We ran harmonic transition-state theory on RPBE//rev-vdW-DF2 on CH3CH2CHC(a) → CH3CHCHC(a) + H(a) on the Mo(110) facet and found that its log10 of the forward rate constant in s⁻¹ at 200 °C is 9.9, its log10 of the forward rate constant in s⁻¹ at 300 °C is 10.5, its log10 of the forward rate constant in s⁻¹ at 400 °C is 10.9 and its log10 of the backward rate constant in site⁻¹ s⁻¹ at 300 °C and unit coverages is 7.5. When the initial uptake of MoCl5 after the inhibitor bis(dimethylamino)dimethylsilane (100 Pa; a full layer wherever it stays) on Ru(0001) (clean) vs. a-SiO2 (4.1 OH nm⁻²) (precursor partial pressure 10 Pa) is calculated with transition-state theory on optB88-vdW//r2SCAN+rVV10 (no better than guessing on published processes) (remark: r2SCAN+rVV10 missed its lab check on sticking probabilities; first steps on ideal surfaces, not a film's selectivity; one patch of a glass that a learned potential made; the slab has a lower form; this approach missed its lab check on selectivity; uptake on Ru(0001) is rough), the log10[uptake rate on Ru(0001) / uptake rate on SiO2] at 250 °C is 6.6. We ran harmonic transition-state theory on rev-vdW-DF2 on the reaction SiClCH3* → CH3* + SiCl* on Si-terminated tetragonal WSi2(112) (remark: this method missed its lab check on barriers; the surface itself rearranges; a much lower path may exist) and found that its log10 of the forward rate constant in s⁻¹ at 200 °C is -0.3, its log10 of the forward rate constant in s⁻¹ at 300 °C is 2.0, its log10 of the forward rate constant in s⁻¹ at 400 °C is 3.6 and its log10 of the backward rate constant in site⁻¹ s⁻¹ at 300 °C and unit coverages is 0.7. When the surface step CH3C(CH)OH* + O* → CH3C(C)OH* + OH* on the (0001) face of ruthenium is calculated with r2SCAN+rVV10//rev-vdW-DF2 (remark: the same calculation in rev-vdW-DF2 missed its lab check), the E_TS − E_IS, with the reactants adsorbed separately as the initial state is 1.49 eV. When a free-standing (112) film of 5 cation layers cut from tetragonal (P42/nmc) HfO2 (indexed on a 3.6 × 3.6 × 5.2 Å cell, bare, held to its symmetry) is calculated with HSE06 on r2SCAN+rVV10 geometries (remark: not checked against measurements; keeps its phase only while its symmetry is held; the k-mesh can miss a band edge), the electron affinity E_vac − E_C (bulk E_C, avg. of both faces) is 1.10 eV. We ran LAK on r2SCAN geometries on an O atom (bonded to 2 In and 1 Zn; 2.62 Å from the defect) at an O vacancy holding two H (charge +2; as one H on metal and a hydroxyl; the missing O was bonded to 2 Ga and 1 Zn; nearest metals Ga at 1.8 Å, Zn at 1.9 Å, Ga at 2.0 Å, Ga at 3.2 Å and Ga at 3.4 Å) in amorphous In-Ga-Zn oxide (In:Ga:Zn = 1:1:4) (remark: such values missed their lab check; a learned potential made the glass) and found that its nuclear quadrupole coupling constant C_Q of ¹⁷O is 4.00 MHz. We ran DFT (r2SCAN) on a Zn atom (neighbours O at 1.87, 1.89 and 1.94 Å; nearest metal Ga at 2.94 Å; 2.23 Å from the defect) at interstitial H (charge +1; as a hydroxyl; nearest metals Zn at 2.2 Å, Zn at 2.5 Å, In at 2.6 Å, In at 2.8 Å and In at 2.8 Å) in amorphous In-Ga-Zn-O (In:Ga:Zn = 1:1:2) (remark: not checked against measurements; a learned potential made the glass; without the cell's charged background, about 0.2 eV higher per unit of positive charge; with the core hole its sign may differ) and found that its Zn 1s XPS binding energy shift (initial-state approximation) referenced to the mean of all Zn sites in the defect-free film is 0.47 eV and its change in the atom's initial-state Zn 1s binding energy on introducing the defect is 1.18 eV. We ran PBE0-D3(BJ)/SMD//B3LYP-D4 on Si–Si bond rupture in aqueous medium with HF as the etching species (silicon represented by the cluster Si(SiH3)F2–SiH3) (no further explicit waters, etchant at 1 mol/L, direct path with no adduct) (remark: this method missed its lab check; the change with temperature is unreliable) and found that its log10 of the reaction rate per bond in 1/s from the Eyring equation at 80 °C with 1 M etchant is -12.0. We ran DFT (r2SCAN) on Re on Si's site in diamond cubic Si [Fd-3m] (in its lowest form at each charge) (remark: one charge would lose its carrier to a band) and found that its transition level ε(+/0) measured from the VBM is -0.15 eV, its pressure coefficient of the (+1/0) charge transition level with respect to the valence band edge is -10 meV/GPa and its d(E_C − E_T)/dp, +1/0 level is -8 meV/GPa. Measurements on Si (Fd-3m) find a defect level below the conduction band of 0.35 eV (single crystal, for Re, donor, DLTS). When an isolated pair of neutral Li and Al atoms (lowest electronic state found, relative to the separate atoms) is calculated with scalar-relativistic MP2 (remark: not checked against measurements), the interatomic potential at 0.05 Å is 8102.9 eV, the interatomic potential at 0.07 Å is 5202.8 eV, the interatomic potential at 0.1 Å is 3126.0 eV, the interatomic potential at 0.125 Å is 2205.9 eV, the interatomic potential at 0.15 Å is 1626.1 eV and the interatomic potential at 0.2 Å is 972.0 eV. We ran r2SCAN+rVV10 on (2,4-dimethylpentadienyl)(ethylcyclopentadienyl)ruthenium adsorbed on a full inhibitor layer of pyridine (bound by pyridine → C5H4N* + ½ H2; 4.5 per nm²), less one molecule per cell, on pristine (100) surface of TiN (lateral cell area: 1.78 nm²) (remark: not checked against measurements; its electronic state is in doubt) and found that its molecular E_ads, negative for exothermic adsorption is -0.68 eV. When the reaction NH3(g) + CH3* → NH2* + CH4(g) (exchange with a surface group; the molecule's H atom bonds to the surface group's C atom, and the rest of the molecule stays on the surface) at a surface Ga atom on In0.25Ga0.75N(0001) surface with spectator H adatoms away from the reaction site (H adatoms at 0.75 per surface atom, one of them on an adjacent Ga, 1.11 nm² cell) is calculated with r2SCAN+rVV10 (remark: one random arrangement of the alloy), the q_B(reacting Ga, TS) is 1.63 e, the q_B(reacting C, TS) is -0.45 e, the q_B(reacting N, TS) is -1.25 e and the q_B(reacting H, TS) is 0.35 e. We ran rev-vdW-DF2//r2SCAN+rVV10 on the reaction O-SiH2(NEt2)* + NH2 → O-SiH2(NEtCHMe)* + NH3 (hydrogen abstraction by a radical; following O-H* + SiH2(NEt2)2 → O-SiH2(NEt2)* + HNEt2; the grafted Si is bonded to one O of the surface) on low-cristobalite SiO2(101) carrying 4.9 single (Q³) SiOH groups per 100 Å² (periodic cell with a 1.63 nm² cross section) (remark: not checked against measurements; no other adsorption site was searched) and found that its initial-state adsorption energy ΔE_ads (negative if energetically favourable) is -0.18 eV. When the removal of one surface atom as CO(g) on initially unpassivated, dimerized diamond (100) in the symmetric (2×1) structure, after adsorbing 7.9 oxygen atoms per nm² (lateral cell area of 1.01 nm²) is calculated with RPBE//r2SCAN+rVV10 (remark: not checked against measurements; a rebuilt layer, which a real surface needn't reach; an upper bound; its electronic state is in doubt; r2SCAN+rVV10's magnetism here may be an artefact), the removal energy of the most easily removed site found, with surface species providing any ligands is 1.45 eV. We ran r2SCAN+rVV10//rev-vdW-DF2 on adsorbed CCO on Rh(111) with preadsorbed O at 7.9 atoms/nm² (simulation cell of 1.01 nm² in the surface plane) (remark: the same calculation in rev-vdW-DF2 missed its lab check on clean surfaces; the layer rearranges into a higher form than its reference, and a lower one may exist; the search may have missed a lower arrangement of the layer; the slab's lower magnetic state isn't used) and found that its reaction energy to form it from the gases CH4, H2O and H2 is 4.24 eV and its adsorption energy relative to that on the clean surface (positive = destabilized) is 1.10 eV. We ran transition-state theory on optB88-vdW//r2SCAN+rVV10 on the reaction N-H* + Ru(EtCp)2 → N-Ru(EtCp)* + EtCpH (Ru(EtCp)2 = bis(ethylcyclopentadienyl)ruthenium) at a full inhibitor layer of butylamine (bound by BuNH2 → C4H11N*; 1.7 per nm²) on amorphous Si3N4 with 4.3 NH2 and 4.3 NH per nm² (1.16 nm² cell, gas at 10 Pa) (remark: not checked against measurements; an unconfirmed saddle; its edge-sharing tetrahedra may be unusually reactive; one patch of a glass that a learned potential made; the slab has a lower form; with estimated vibrations) and found that its Arrhenius activation energy of the surface reaction starting from the adsorbed state at 250 °C is 2.31 eV, its lg(k/s⁻¹) for the reaction starting from the adsorbed state, 250 °C is -9.3, its decadic logarithm of the reverse reaction rate constant, k in s⁻¹, at 250 °C is 8.8 and its log10 γ (γ = reaction probability per collision) at 250 °C is -15.7. When the gas-phase ion-pair formation e⁻ + c-C4H7F → C4H7⁺ (SMILES [CH]1CCC1) + F⁻ + e⁻ (parent molecule: fluorocyclobutane) is calculated with CCSD(T)//ωB97X-D3(BJ) (remark: not checked against measurements), the reaction threshold energy from thermochemistry at 0 K is 8.53 eV. When dissociative electron ionisation of an isolated CHFBrI molecule into CFBrI⁺, atomic hydrogen and 2 outgoing electrons is calculated with CCSD(T)//ωB97X-D3(BJ), the reaction threshold energy from thermochemistry at 0 K is 11.87 eV. We ran transition-state theory on r2SCAN-D4//PBE0-D3(BJ) on the gas-phase reaction SnMe3(NHtBu) → SnMe3(NH2) + Me2C=CH2 (remark: not checked against measurements) and found that its log10 of the high-pressure-limit rate constant in s⁻¹ at 200 °C is -15.1, its log10 of the high-pressure-limit rate constant in s⁻¹ at 300 °C is -10.1 and its log10 of the high-pressure-limit rate constant in s⁻¹ at 400 °C is -6.6. When gaseous Sn(SH)4⁺ (doublet, cation of: tetrakis(sulfanyl)tin) is calculated with ωB97X-D3(BJ), the shortest distance from the central tin atom to a ligand sulfur atom is 2.325 Å, the longest Sn–S distance from the central atom to a ligand is 2.436 Å, the minimum S-Sn-S angle is 72 degrees and the maximum S–Sn–S valence angle is 124 degrees. We ran rev-vdW-DF2 on an adlayer of Cp on Ru/Si-terminated CsCl-type RuSi(110) (simulation cell of 0.97 nm² in the surface plane) and found that its WF at 1.0 per nm² is 4.32 eV, its average Bader charge per adsorbate at a coverage of 1.0 nm⁻² is -0.69 e, its WF at 2.1 per nm² is 3.91 eV, its average Bader charge per adsorbate at a coverage of 2.1 nm⁻² is -0.77 e, its WF at 3.1 per nm² is 4.18 eV and its average Bader charge per adsorbate at a coverage of 3.1 nm⁻² is -0.62 e. When the reaction Al(N(CH3)2)2Br* → Al(N(CH3)2)2* + Br* on Al/Sc-terminated Al3Sc(111) is calculated with r2SCAN+rVV10//rev-vdW-DF2 (remark: the same calculation in rev-vdW-DF2 missed its lab check), the intrinsic activation energy of the surface step, from the adsorbed reactant is 0.35 eV and the energy of the activated complex relative to the reactant in the gas phase is -1.90 eV. We ran a collision-limit estimate on r2SCAN-D4//PBE0-D3(BJ) with Lindemann falloff on the gas-phase reaction WF5 → WF4 + F (remark: not checked against measurements) and found that its log10 of the upper limit to the rate constant in s⁻¹ at 300 °C in 100 Pa of N2 is -26.7. We ran r2SCAN+rVV10 on the etch step *Zr + *OH + HF(g) → *Zr-F + H2O(g) (HF turning OH into H2O; once the site has reacted with 1 HF) on bare monoclinic ZrO2(-111) (1.33 nm² cell) (remark: not checked against measurements; other bonds change too) and found that its initial-state adsorption energy E_ads (negative values indicate binding) is -0.87 eV.